{"formula": "baddeleyite-type HfO2", "case": "Ba(Hf) defect, net spin 0 μB at charge 0 and 1 μB at charge -1", "xc": "HSE06", "remark": "one charge is never the lowest (negative U); the host also self-traps holes; such energies were too low in their lab check", "vertical photoionization energy for hole emission from charge state 0 [eV]": 5.67}